First-principles data

GGA-PBEsol predicts that ScAlO3 (#11) has a static ε_r of 10.3. r2SCAN meta-GGA gives Zn6SSe2Te3 (#6) a static ε_r of 10.2.